First-principles data

HSE06-D3(BJ)//r²SCAN+rVV10 gives tetrakis(dimethylamido)hafnium adsorbed on a full inhibitor layer of CF3C2H4SH (bound by CF3C2H4SH + OH* → C3H4SF3* + H2O; 3.3 per nm²), less one molecule per cell, on a-HfO₂ (6.7 OH/nm²) (1.19 nm² cell) (remark: not checked against measurements; one patch of a glass that a learned potential made) a molecular adsorption energy (negative if bound) of -0.84 eV. r²SCAN+rVV10 gives the reaction HfCp(NMe2)3 → Hf(C5H5)(NMe2)2* + NMe2* (HfCp(NMe2)3 = (cyclopentadienyl)tris(dimethylamido)hafnium) at a full inhibitor layer of butanethiol (bound by BuSH → C4H9S* + ½ H2; 6.1 per nm²) on bare W(110) slab (1.48 nm² cell) (remark: not checked against measurements; from a constrained structure, not a true saddle) a transition-state energy (relative to the separated reactants) of 8.99 eV, an activation barrier (from the adsorbed state) of 9.53 eV and a shift of the transition-state energy by the inhibitor (inhibited less uninhibited surface, each at its best site) of 11.96 eV. rev-vdW-DF2//r²SCAN+rVV10 gives the reaction [C5H7O2]* + Ru(EtCp)(NC4H4) → EtCp* + [C5H7O2]Ru(NC4H4)* (Ru(EtCp)(NC4H4) = (ethylcyclopentadienyl)(pyrrolyl)ruthenium) at a full inhibitor layer of acetylacetone (enol) (bound by Hacac → C5H7O2* + ½ H2; 3.4 per nm²) on bare TiN(100) (1.78 nm² cell) (remark: not checked against measurements; from a constrained structure, not a true saddle; its electronic state is in doubt) a transition-state energy (relative to the separated reactants) of 6.57 eV and an activation barrier (from the adsorbed state) of 7.07 eV. transition-state theory on HSE06-D3(BJ)//r²SCAN+rVV10 predicts that the reaction O-H* + CCTBA → O-Co2(CO)6(C6H10·H)* (CCTBA = dicobalt hexacarbonyl tert-butylacetylene) on SiOCH model surface of methylated a-SiO₂ (2.8 Si-CH₃/nm², 1.4 OH/nm²) (1.45 nm² cell, gas at 10 Pa) (remark: r2SCAN+rVV10 missed its lab check on sticking probabilities; a lower path may exist; one patch of a glass that a learned potential made; the slab may have a lower form; with estimated vibrations) has a log10 of the rate constant of the reaction from the adsorbed state in s⁻¹ (250 °C) of -10.1. transition-state theory on rev-vdW-DF2//r²SCAN+rVV10 predicts that bis(ethylcyclopentadienyl)ruthenium adsorbed on a full inhibitor layer of octylphosphonic acid (bound by OctPO3H2 → PC8H18O3* + ½ H2; 5.4 per nm²), less one molecule per cell, on bare Cu(111) slab (1.48 nm² cell, gas at 10 Pa) (remark: not checked against measurements; the reference layer relaxed to a lower form; with estimated vibrations) has a log10 of the equilibrium fractional coverage by the intact molecule, ignoring reactions (250 °C) of -11.1. ωB97M-V//r²SCAN+rVV10 predicts that the reaction Ru(acac)2(CO)2 → Ru(acac)2(CO)* + CO (Ru(acac)2(CO)2 = bis(acetylacetonato)dicarbonylruthenium) on amorphous Si₃N₄ surface with 4.3 NH₂ nm⁻² and 4.3 NH nm⁻² (2.33 nm² cell) (remark: r2SCAN+rVV10 missed its lab check on barriers; its edge-sharing tetrahedra may be unusually reactive; one patch of a glass that a learned potential made; the saddle may be that of another motion; the slab has a lower form) has an activation barrier (from the adsorbed state) of 1.57 eV and a transition-state energy (relative to the separated reactants) of 0.39 eV. r²SCAN+rVV10 gives the reaction C3H7O* + H2O → iPrOH + OH* at a full inhibitor layer of isopropanol (bound by iPrOH → C3H7O* + ½ H2; 3.8 per nm²) on bare Ru(0001) (1.57 nm² cell) (remark: this method missed its lab check on layers' densities and losses; a lower path may exist; a structure isn't fully relaxed; includes a rearrangement of the surface) an activation barrier (from the adsorbed state) of 0.61 eV.